Simulation summary

Crystal & Symmetry & Theory & Result \\
\hline
CuAg$_{12}$Au$_5$ & C2/m & r2SCAN & density of states at the Fermi energy 0.23 per eV per atom \\
NiAsF & P21 & r2SCAN & mean Ni spin moment together with the spin it induces in its surroundings 1.24 μ_B \\
W7Mo & Im-3m & r2SCAN & volume per atom 16 Å3/atom \\
MgAg$_4$Zn$_2$Ga$_2$ & C2/m & r2SCAN & average Bader charge of Mg 1.58 e; average Bader charge of Ag -0.37 e; average Bader charge of Zn 0.16 e; average Bader charge of Ga -0.21 e \\
Na$_2$Fe(HPO$_3$)$_2$ & Pnma & HSE06 & maximum absolute site-projected moment within Fe spheres 3.50 μ_B \\
IrInH$_6$ & C2 & r2SCAN+rVV10 & electron effective mass 0.73 m_e \\
CrCo2Zn2 & I4/mmm & r2SCAN & 400–700 nm absorption cross section per volume of a sphere in water in the small-particle limit 8.5 μm²/μm³; 700–1350 nm absorption cross section per volume of a sphere in water in the small-particle limit 4.0 μm²/μm³ \\
CaRh$_6$Ge$_4$ & P-6m2 & r2SCAN & shortest Rh–Ge distance 2.46 angstrom; shortest Ca–Ge distance 3.10 angstrom \\
Na$_5$LaW$_4$O$_{16}$ & I4$_1$/a & r2SCAN & ΔH$_f$ -2.5 eV/atom \\
gallium niobate (GaNbO$_4$) & I-4 & r2SCAN+rVV10 & energy spacing of the two uppermost valence bands 0.00 eV \\
Fr$_3$MgH$_5$ & I4/mcm & HSE06 & calculated minimum direct band gap 3.13 eV; calculated fundamental gap including spin–orbit effects 3.11 eV; calculated E$_g$^dir (with SOC) 3.11 eV \\
RbHg2TiBr8 & P-1 & r2SCAN+U+rVV10 & 4p orbital population per Rb atom (occupied states) 6.0; rubidium 4p band centre (filled states only, valence band top at zero) -9.99 eV; 5d orbital population per Hg atom (occupied states) 10; mercury 5d band centre (filled states only, valence band top at zero) -6.40 eV; 3d orbital population per Ti atom (occupied states) 2.5; titanium 3d band centre (filled states only, valence band top at zero) -1.87 eV \\